Calculated properties

[r²SCAN+rVV10] Heusler ScNi2Al: DOS near E_F (about ±0.2 eV) = 0.550 states/eV per atom, Fermi velocity averaged over the Fermi surface = 5.146 10⁵ m/s
[r2SCAN] Pb4CdTe5, (100) film, roughly 8 Å in thickness, corresponding to a {322} face of the cubic parent: computed VBM–CBM gap = 0.70 eV
[r2SCAN] MgPtPdAl(110) in #216, 4.4-Å-thick slab: surface energy σ = 1.25 J m⁻²
[LDA] BaZrN2(100) in #129, 8.3-Å-thick slab: ionization energy = 3.15 eV
[PBEsol] Ga7FeN in #107: formation energy from the elements = 0.18 eV per atom
[r²SCAN+D3(BJ)-ATM] InGa3TeSe3 in #156, neutral In_Te, supercell of 32 atoms (remark: doubtful: the moment doesn't fit the electron count, so bands are partly filled on this k-mesh): net spin magnetic moment per cell = 0.778 Bohr magnetons, maximum local spin moment = 0.115 Bohr magnetons
[r²SCAN+rVV10] NbSeSI2 in #2: average electron effective mass = 1.18 m_e
[r2SCAN] Ta2NbCN2 in #156, W_Nb, substitution level 1/4: a-axis length = 2.965 Å, c-axis length = 8.611 Å, average bond length at the dopant site (6 nearest neighbors) = 2.221 Å, relative variation of the volume per atom = -0.790 %
[MACE-MPA-0 (machine-learned potential)] VZn5Pt3 in #44: formation energy from the elements = -0.40 eV per atom
[LDA] PbSnS2, (10-10) film, ~8 Å thick ({211} of the parent cubic lattice), outermost Pb replaced by Hg: ionization energy = 5.03 eV
[PET-MAD-S 1.6 (machine-learned potential)] ZrPtAl in P-62m (remark: doubtful: it relaxed to a cell whose proportions differ from the given one's by over 8%): volume = 17.8 Å³ per atom
[MS-PBEl] TiV2MoN4 in #156: DOS near E_F (about ±0.4 eV) = 0.390 states/eV per atom
[BEEF-vdW] Au2InSn, (100) film, ~8 Å thick ({11-20} of the parent hexagonal lattice), outermost In replaced by Bi: DOS near E_F (about ±0.2 eV) = 0.403 states/eV per atom
[HSE06] TiAu2Cu in P4/mmm, Hg substituting for Au, 1 in 16: DOS near E_F (about ±0.4 eV) = 0.384 states/eV per atom, spin polarization near the Fermi level = 18.43 %, net spin magnetic moment per cell = 7.907 Bohr magnetons, maximum local spin moment = 0.836 Bohr magnetons
[PET-OMAD-S+D3(BJ) (machine-learned potential)] CdZn2S2Te in P3m1, neutral Zn-on-Cd antisite, 24-atom cell, from the pure elements: formation enthalpy = -0.35 eV
[r2SCAN] Pt3In in C2/m, neutral Pt vacancy (site 1 of 3), 32-atom cell: DOS near E_F (about ±0.4 eV) = 0.522 states/eV per atom